First-principles data

[r²SCAN] Ti₄AuInN₂ (No. 187), substitutional Si on the In site (Si(In)), 1 in 4: cell parameter a = 3.042 Å, c-axis length = 13.59 Å, mean dopant-site bond length (CN = 12) = 2.956 Å, relative variation of the volume per atom = -1.901 %